With r²SCAN+D3(BJ), we obtain for a bismuth-for-tellurium substitution (next to 1 Cd and 3 Zn) in CdZn2Te3 in #36 (1 out of 18) (remark: doubtful) a net spin moment of the cell of 0.500 μB and a largest spin moment on one atom of 0.100 μB. With DFT-HSE06, we obtain for the (0 0 1) facet of HfVGe in #129 (7.2 Å thick film) (remark: doubtful: it includes the strain energy of another functional's geometry) a surface energy of 2.50 J/m². Calculations on In6N3PAs2 in #156 with r²SCAN+D4 yield a density of states within about 0.4 eV of the Fermi level of 0.115 states/eV per atom. With r²SCAN+rVV10, we obtain for the (1 0 1) facet of Cr2CoB2 in #127 (7.8 Å thick film) a magnetic moment of 1.00 μB per atom. Calculations on the (010) surface of Cs2PdS2 in Immm (7.4 Å film) with mTASK yield an ionization energy of 2.92 eV. Calculations on Sr2Ga6Al7Si in #71 (closely spaced impurity pair) with HSE12s (remark: doubtful: it includes the strain energy of another functional's geometry) yield an interaction energy of the pair (negative for attraction) of 0.239 eV. With TM, we obtain for a neutral Pt vacancy in FeIr6Pt in P4/mmm (32-atom cell) (remark: doubtful) a net spin moment of the cell of 10.37 μB. With rMS-RPBEl, we obtain for the (0 0 1) facet of AuCuIn in #139 (6.8 Å thick film) a computed band gap of 0.00 eV. With DFT-PBEsol, we obtain for an indium-for-tin substitution in Zr3Nb2Sn3 in #193 (1 out of 12) a substitution energy of 0.68 eV. Calculations on Bi substituting for Ti in Sc2MnTiO6 in R3 (1 in 4) with HSEsol yield a computed widest gap near the Fermi level of 1.946 eV, a computed gap between filled and empty levels of 1.427 eV, a net spin moment of the cell of 19 μB and a largest spin moment on one atom of 4.273 μB. With DFT-PBEsol, we obtain for a neutral sulfur antisite on the manganese site (6-fold site) in Y3Mn3S8 in #166 (supercell of 28 atoms) (remark: not the ground state) a density of states within about 0.4 eV of the Fermi level of 0.224 states/eV per atom, a spin polarisation near the Fermi level of -16.78 %, a net spin moment of the cell of 24.29 μB and a largest spin moment on one atom of 4.122 μB. Calculations on the (1 0 0) facet of Ni5Ge in #12 (14.7 Å thick film) with DFT-HSE06 (remark: doubtful: the run may have ended in a false, metastable or unconverged electronic or spin state) yield a density of states within about 0.2 eV of the Fermi level of 0.244 states/eV per atom, a spin polarisation near the Fermi level of -7.24 % and a largest spin moment on one atom of 0.898 μB.